First-principles data

compound & symmetry & theory & average DOS within approximately ±0.4 eV of the Fermi level [states/eV per atom] \\
\hline
Sr4Nb3O10 & I4/mmm & HSE06 & 0.177 \\